DFT results

formula  symmetry  method  result
K3Sb4O10(BO3)  P-1, No. 2  hybrid DFT (HSE06)  calculated band gap 3.96 eV
WMoIrPt  Pmmm, No. 47  DFT (r2SCAN)  calculated band gap 0.00 eV
Sr3Co2O7  I4/mmm, No. 139  hybrid DFT (HSE06)  calculated band gap in one spin channel 1.71 eV
ZnSc4N3  P6_3/mmc, No. 194  DFT (r2SCAN)  intraband plasma frequency 2.96 eV; root mean square (RMS) electron velocity on the Fermi surface 3.33 ×10⁵ m/s; figure of merit ρ_0λ 22.6 ×10⁻¹⁶ Ω m²; minimum plasma frequency 1.29 eV; maximum plasma frequency 3.51 eV; ρλ product along the best axis 16.5 ×10⁻¹⁶ Ω m²
Sn2SiSe4  P2_1/c, No. 14  r2SCAN+rVV10  VB1–VB2 splitting 0.18 eV
La2Cu3Ga  Pmm2, No. 25  DFT (r2SCAN)  avg. Bader vol. (La) 22.9 Å³; avg. Bader vol. (Cu) 20.0 Å³; avg. Bader vol. (Ga) 22.4 Å³
C6H9NO7S  P-1, No. 2  r2SCAN+rVV10  EFG tensor eigenvalue V_zz for N -2.48 ×10²¹ V/m²; asymmetry parameter η of the N EFG tensor 0.05; absolute value of eQV_zz/h at the nitrogen nucleus 1.22 MHz; highest zero-field quadrupole resonance frequency of the N nuclei 0.932 MHz; EFG tensor eigenvalue V_zz for S -1.66 ×10²¹ V/m²; asymmetry parameter η of the S EFG tensor 0.41
Rb3Y3PuTe8  R-3m, No. 166  r2SCAN+rVV10  formation energy per atom -1.53 eV atom⁻¹
Sc4RhCu2Zn  R-3m, No. 166  DFT (r2SCAN)  average partial charge on scandium by Bader partitioning 1.51 e; average partial charge on rhodium by Bader partitioning -2.11 e; average partial charge on copper by Bader partitioning -1.30 e; average partial charge on zinc by Bader partitioning -1.32 e
VMn5Al4  P4/mmm, No. 123  DFT (r2SCAN)  spectral reflectance R(λ) at 450 nm 49 %; spectral reflectance R(λ) at 550 nm 49 %; spectral reflectance R(λ) at 633 nm 49 %; spectral reflectance R(λ) at 650 nm 49 %
MgPd4In3  I4/mmm, No. 139  DFT (r2SCAN)  formation energy per atom -0.64 eV atom⁻¹
MgAs2O6  P-31m  r2SCAN shifted to the HSE06 gap  threshold energy for direct absorption of 1 per micrometer 5.47 eV; calculated onset energy in excess of the band gap E_g 0.18 eV; threshold energy for direct absorption of 10 per micrometer 6.36 eV; coefficient of direct absorption for 589 nm light 0.00 per μm; ideal solar cell efficiency η (thickness L = 0.5 μm, direct absorption) 0.0 %
Sr2VO(AsO4)2  Cc  r2SCAN+U  bulk modulus 95 GPa
Hf2MnCo6  Fmmm, No. 69  DFT (r2SCAN)  average partial charge on hafnium by Bader partitioning 1.56 e; average partial charge on manganese by Bader partitioning 0.00 e; average partial charge on cobalt by Bader partitioning -0.52 e
C11H9F3RuS  P-1  r2SCAN+rVV10  volume per atom 10.6 Å^3/atom
Sr5As2P6  C2/m  r2SCAN+rVV10  rigidity modulus 33.9 GPa; elastic modulus 82.9 GPa; Poisson's ratio ν 0.22; density 3.77 g cm⁻³; K 49.5 GPa; universal anisotropy index (5G_V/G_R + K_V/K_R − 6) 0.46
Cs2Ni3RhF12  R-3m, No. 166  hybrid DFT (HSE06)  calculated band gap in one spin channel 4.56 eV
Cs6H4S  Cmcm, No. 63  r2SCAN+rVV10  number of electrons in occupied 5p states per Cs atom 6.0; centre of gravity of the occupied Cs 5p states with respect to the top of the valence band -8.50 eV; number of electrons in occupied 1s states per H atom 1.6; centre of gravity of the occupied H 1s states with respect to the top of the valence band -0.78 eV; number of electrons in occupied 3p states per S atom 5.4; centre of gravity of the occupied S 3p states with respect to the top of the valence band -0.25 eV
C15H14N2O4  C2/c  r2SCAN+rVV10  formation energy per atom -0.23 eV atom⁻¹
Sr2MgIn7  P-4m2, No. 115  DFT (r2SCAN)  L* value 82; CIELAB red-green coordinate a* 3; CIE 1976 b* coordinate -3; C*_ab 4
RbYBe2Br8  R-3, No. 148  r2SCAN+rVV10 shifted to the HSE06 gap  n_∞ 1.85; optical permittivity ε_opt 3.40; index of refraction at 589 nm 1.88; long-wavelength refractive-index anisotropy 0.008; 589 nm birefringence 0.010; Abbe no. 31
LaAmO4  R-3m  DFT (r2SCAN)  absorption cross section per particle volume (C_abs/V) for a small sphere immersed in water, 400 to 700 nm 12 μm²/μm³; absorption cross section per particle volume (C_abs/V) for a small sphere immersed in water, 700 to 1350 nm 7.7 μm²/μm³
Tl2HgUBr8  P2/m  r2SCAN+U  total magnetic moment per atom 0.17 μB per atom
La2Pt8Sb  Amm2  DFT (r2SCAN)  C11 249 GPa; C12 93.4 GPa; C13 146 GPa; C22 213 GPa; C23 133 GPa; C33 208 GPa
MgZn3Al  P21/m  DFT (r2SCAN)  spectral reflectance R(λ) at 450 nm 82 %; spectral reflectance R(λ) at 550 nm 79 %; spectral reflectance R(λ) at 633 nm 76 %; spectral reflectance R(λ) at 650 nm 76 %
CsPaGeO5  C2/c, No. 15  r2SCAN + spin-orbit coupling  spin splitting of the valence band 0.00 meV; valence-band spin-splitting coefficient α 0.00 eV Å; conduction-electron spin splitting 0.00 meV; SOC-induced spin-splitting parameter α (conduction band) 0.00 eV Å
PuRhP  P6_3/mmc, No. 194  hybrid DFT (HSE06)  calculated band gap 0.00 eV
Pd2GaSb  P2_1/c, No. 14  DFT (r2SCAN)  D(E_F) with spin-orbit interaction 0.29 per eV per atom
SrIn2SnCl6  R3, No. 146  r2SCAN+rVV10  hole eff. mass (ab plane) 1.9 mₑ; hole mass parallel to the c-axis 1.2 mₑ
Na5Fe3F14  P4/mnc  r2SCAN+U  avg. Bader vol. (Na) 8.8 Å³; avg. Bader vol. (Fe) 7.1 Å³; avg. Bader vol. (F) 15.0 Å³
Cu3B2P2O9(HPO4)(OH)2  Cc, No. 9  DFT (r2SCAN)  magnetisation μ_0M 0.047 T
CaLaMnNbO6  Pc, No. 7  r2SCAN+U  effective mass of electrons 21.00 mₑ